* trigonal Hf2 Ru3 Sn1 (P-3m1, trigonal): r2SCAN-L (remark: doubtful: it includes the strain energy of another functional's geometry) ΔHf -0.71 eV/atom